According to r2SCAN, orthorhombic Ti4IrN2 (Cmcm, #63) has a V_zz at the N nucleus of -0.08 ×10²¹ V/m², a η of the EFG at N of 0.30, an absolute value of eQV_zz/h at the nitrogen nucleus of 0.042 MHz and a N NQR frequency ν_NQR (highest line) of 0.034 MHz.

According to r2SCAN, SrPtGe (P213) has a V_zz at the Sr nucleus of 0.25 ×10²¹ V/m², a η of the EFG at Sr of 0.00, an absolute value of eQV_zz/h at the strontium nucleus of 1.86 MHz, a Sr NQR frequency ν_NQR (highest line) of 0.310 MHz, a V_zz at the Ge nucleus of 9.44 ×10²¹ V/m² and a η of the EFG at Ge of 0.00.

At the r2SCAN+rVV10 level, monoclinic KAuI4 (P21/c, #14) shows a V_zz at the K nucleus of -0.61 ×10²¹ V/m², a η of the EFG at K of 0.88, an absolute value of eQV_zz/h at the potassium nucleus of 0.887 MHz and a K NQR frequency ν_NQR (highest line) of 0.498 MHz.

At the r2SCAN level, orthorhombic VNi3Pd2 (Cmmm, #65) shows a V_zz at the V nucleus of -0.79 ×10²¹ V/m², a η of the EFG at V of 0.79, an absolute value of eQV_zz/h at the vanadium nucleus of 0.989 MHz, a V NQR frequency ν_NQR (highest line) of 0.198 MHz, a V_zz at the Pd nucleus of -4.01 ×10²¹ V/m² and a η of the EFG at Pd of 0.25.

According to r2SCAN, CsHf2(AsO4)3 (R-3c) has a V_zz at the Cs nucleus of -11.7 ×10²¹ V/m², a η of the EFG at Cs of 0.00, an absolute value of eQV_zz/h at the cesium nucleus of 0.970 MHz, a Cs NQR frequency ν_NQR (highest line) of 0.208 MHz, a V_zz at the Hf nucleus of -6.48 ×10²¹ V/m² and a η of the EFG at Hf of 0.00.

According to r2SCAN, Hf2Fe5AlB2 (P4/mbm) has a V_zz at the Hf nucleus of 8.08 ×10²¹ V/m², a η of the EFG at Hf of 0.86, an absolute value of eQV_zz/h at the hafnium nucleus of 659 MHz, a Hf NQR frequency ν_NQR (highest line) of 130 MHz, a V_zz at the Al nucleus of 0.47 ×10²¹ V/m² and a η of the EFG at Al of 0.00.

According to r2SCAN+rVV10, trigonal RbCaLaCl6 (P-31c, #163) has a V_zz at the Cl nucleus of -2.35 ×10²¹ V/m², a η of the EFG at Cl of 0.39, an absolute value of eQV_zz/h at the chlorine nucleus of 4.64 MHz and a Cl NQR frequency ν_NQR (highest line) of 2.37 MHz.

At the r2SCAN level, rhombohedral Mg2ScTi3S8 (R-3m, #166) shows a V_zz at the Mg nucleus of -0.40 ×10²¹ V/m², a η of the EFG at Mg of 0.00, an absolute value of eQV_zz/h at the magnesium nucleus of 1.91 MHz, a Mg NQR frequency ν_NQR (highest line) of 0.574 MHz, a V_zz at the Sc nucleus of -0.44 ×10²¹ V/m² and a η of the EFG at Sc of 0.00.

At the r2SCAN+rVV10 level, orthorhombic K2InTe2 (Cmc21, #36) shows a V_zz at the In nucleus of 6.02 ×10²¹ V/m², a η of the EFG at In of 0.12, an absolute value of eQV_zz/h at the indium nucleus of 112 MHz and an In NQR frequency ν_NQR (highest line) of 18.7 MHz.

According to r2SCAN+rVV10, BaLuAgSe2S (Cmcm) has a V_zz at the Lu nucleus of 5.74 ×10²¹ V/m², a η of the EFG at Lu of 0.20, an absolute value of eQV_zz/h at the lutetium nucleus of 485 MHz, a Lu NQR frequency ν_NQR (highest line) of 103 MHz, a V_zz at the Se nucleus of 8.64 ×10²¹ V/m² and a η of the EFG at Se of 0.38.

According to r2SCAN, tetragonal PrCuAl3 (I4mm, #107) has a V_zz at the Cu nucleus of 0.80 ×10²¹ V/m², a η of the EFG at Cu of 0.00, an absolute value of eQV_zz/h at the copper nucleus of 4.25 MHz and a Cu NQR frequency ν_NQR (highest line) of 2.13 MHz.

According to r2SCAN+rVV10, monoclinic HgAs2Cl6 (C2/c, #15) has a V_zz at the As nucleus of -16.8 ×10²¹ V/m², a η of the EFG at As of 0.19, an absolute value of eQV_zz/h at the arsenic nucleus of 126 MHz and an As NQR frequency ν_NQR (highest line) of 63.4 MHz.

At the r2SCAN level, monoclinic Nb3WMo (C2/m, #12) shows a V_zz at the W nucleus of 3.48 ×10²¹ V/m², a η of the EFG at W of 0.30, a V_zz at the Mo nucleus of 2.29 ×10²¹ V/m², a η of the EFG at Mo of 0.69, an absolute value of eQV_zz/h at the molybdenum nucleus of 1.22 MHz and a Mo NQR frequency ν_NQR (highest line) of 0.339 MHz.

According to r2SCAN, orthorhombic Ba3Zn2Ga9 (Immm, #71) has a V_zz at the Zn nucleus of 2.26 ×10²¹ V/m², a η of the EFG at Zn of 0.89, an absolute value of eQV_zz/h at the zinc nucleus of 6.67 MHz and a Zn NQR frequency ν_NQR (highest line) of 1.80 MHz.

According to r2SCAN+rVV10, Nb2PdSe4S2 (C2/m) has a V_zz at the Nb nucleus of 4.65 ×10²¹ V/m², a η of the EFG at Nb of 0.77, an absolute value of eQV_zz/h at the niobium nucleus of 36.0 MHz, a Nb NQR frequency ν_NQR (highest line) of 5.70 MHz, a V_zz at the S nucleus of -1.34 ×10²¹ V/m² and a η of the EFG at S of 0.68.

According to r2SCAN, tetragonal Fe4Co2SnSi (P-4m2, #115) has a V_zz at the Co nucleus of 0.88 ×10²¹ V/m², a η of the EFG at Co of 0.34, an absolute value of eQV_zz/h at the cobalt nucleus of 8.94 MHz, a Co NQR frequency ν_NQR (highest line) of 1.89 MHz, a V_zz at the Sn nucleus of -0.27 ×10²¹ V/m² and a η of the EFG at Sn of 0.00.

At the r2SCAN+U level, Ce4RhBr5 (C2/m) shows a V_zz at the Rh nucleus of -17.8 ×10²¹ V/m² and a η of the EFG at Rh of 0.45.

At the r2SCAN+U level, tetragonal AgNiPdF6 (P42nm, #102) shows a V_zz at the Ag nucleus of 17.2 ×10²¹ V/m², a η of the EFG at Ag of 0.18, a V_zz at the Ni nucleus of -3.74 ×10²¹ V/m², a η of the EFG at Ni of 0.02, an absolute value of eQV_zz/h at the nickel nucleus of 14.7 MHz and a Ni NQR frequency ν_NQR (highest line) of 7.33 MHz.

At the r2SCAN level, Mg2Ni5GeB2 (P4/mbm) shows a V_zz at the Mg nucleus of 1.05 ×10²¹ V/m², a η of the EFG at Mg of 0.03, an absolute value of eQV_zz/h at the magnesium nucleus of 5.04 MHz, a Mg NQR frequency ν_NQR (highest line) of 1.51 MHz, a V_zz at the Ge nucleus of 6.48 ×10²¹ V/m² and a η of the EFG at Ge of 0.00.

At the r2SCAN level, orthorhombic YAgSi2 (Cmcm, #63) shows a V_zz at the Y nucleus of -0.82 ×10²¹ V/m², a η of the EFG at Y of 0.36, a V_zz at the Ag nucleus of -2.75 ×10²¹ V/m² and a η of the EFG at Ag of 0.47.

According to r2SCAN, Y6BiP2S3 (C2/m) has a V_zz at the Bi nucleus of -3.45 ×10²¹ V/m², a η of the EFG at Bi of 0.16, an absolute value of eQV_zz/h at the bismuth nucleus of 35.2 MHz, a Bi NQR frequency ν_NQR (highest line) of 5.85 MHz, a V_zz at the P nucleus of 0.74 ×10²¹ V/m² and a η of the EFG at P of 0.26.

At the r2SCAN+rVV10 level, Na2Zn3(SeO3)4·2H2O (C2/c) shows a V_zz at the Na nucleus of 0.75 ×10²¹ V/m², a η of the EFG at Na of 0.32, an absolute value of eQV_zz/h at the sodium nucleus of 1.90 MHz and a Na NQR frequency ν_NQR (highest line) of 0.964 MHz.

At the r2SCAN level, orthorhombic MgHf3N (Cmcm, #63) shows a V_zz at the Mg nucleus of 2.08 ×10²¹ V/m², a η of the EFG at Mg of 0.12, an absolute value of eQV_zz/h at the magnesium nucleus of 10.0 MHz, a Mg NQR frequency ν_NQR (highest line) of 2.99 MHz, a V_zz at the N nucleus of 0.91 ×10²¹ V/m² and a η of the EFG at N of 0.05.

According to r2SCAN, monoclinic RbAcGeO4 (P21/m, #11) has a V_zz at the Rb nucleus of 3.42 ×10²¹ V/m², a η of the EFG at Rb of 0.04, an absolute value of eQV_zz/h at the rubidium nucleus of 11.0 MHz, a Rb NQR frequency ν_NQR (highest line) of 5.52 MHz, a V_zz at the Ac nucleus of 22.9 ×10²¹ V/m² and a η of the EFG at Ac of 0.98.

At the r2SCAN+U level, monoclinic Ba2YWO6 (C2/m, #12) shows a V_zz at the W nucleus of 8.78 ×10²¹ V/m² and a η of the EFG at W of 0.12.

According to r2SCAN, orthorhombic Zr2Ir2Zn (Immm, #71) has a V_zz at the Zr nucleus of -4.00 ×10²¹ V/m², a η of the EFG at Zr of 0.01, an absolute value of eQV_zz/h at the zirconium nucleus of 17.0 MHz, a Zr NQR frequency ν_NQR (highest line) of 5.10 MHz, a V_zz at the Zn nucleus of 11.4 ×10²¹ V/m² and a η of the EFG at Zn of 0.67.

According to r2SCAN, monoclinic ThZrN2Te (P21/m, #11) has a V_zz at the Th nucleus of 20.7 ×10²¹ V/m², a η of the EFG at Th of 0.31, an absolute value of eQV_zz/h at the thorium nucleus of 1555 MHz, a Th NQR frequency ν_NQR (highest line) of 458 MHz, a V_zz at the Zr nucleus of 12.4 ×10²¹ V/m² and a η of the EFG at Zr of 0.56.

According to r2SCAN, K2PbTe3O12 (R-3m) has a V_zz at the K nucleus of -0.137 ×10²¹ V/m², a η of the EFG at K of 0.00, an absolute value of eQV_zz/h at the potassium nucleus of 0.200 MHz, a K NQR frequency ν_NQR (highest line) of 0.100 MHz, a V_zz at the Pb nucleus of 3.17 ×10²¹ V/m² and a η of the EFG at Pb of 0.00.

At the r2SCAN+rVV10 level, K2LiSbBr6 (R-3) shows a V_zz at the K nucleus of 1.10 ×10²¹ V/m², a η of the EFG at K of 0.00, an absolute value of eQV_zz/h at the potassium nucleus of 1.61 MHz, a K NQR frequency ν_NQR (highest line) of 0.804 MHz, a V_zz at the Li nucleus of 0.013 ×10²¹ V/m² and a η of the EFG at Li of 0.00.

According to r2SCAN+rVV10, tetragonal Ba4SbTe2 (I41/amd, #141) has a V_zz at the Ba nucleus of -3.19 ×10²¹ V/m², a η of the EFG at Ba of 0.22, an absolute value of eQV_zz/h at the barium nucleus of 18.2 MHz, a Ba NQR frequency ν_NQR (highest line) of 9.18 MHz, a V_zz at the Sb nucleus of 3.46 ×10²¹ V/m² and a η of the EFG at Sb of 0.00.

At the r2SCAN+rVV10 level, orthorhombic Rb2CuPS4 (Fddd, #70) shows a V_zz at the Rb nucleus of 5.34 ×10²¹ V/m², a η of the EFG at Rb of 0.54, an absolute value of eQV_zz/h at the rubidium nucleus of 17.2 MHz, a Rb NQR frequency ν_NQR (highest line) of 9.03 MHz, a V_zz at the Cu nucleus of -0.61 ×10²¹ V/m² and a η of the EFG at Cu of 0.89.

According to r2SCAN, Hf2CN (R-3m) has a V_zz at the N nucleus of -0.48 ×10²¹ V/m², a η of the EFG at N of 0.00, an absolute value of eQV_zz/h at the nitrogen nucleus of 0.235 MHz and a N NQR frequency ν_NQR (highest line) of 0.176 MHz.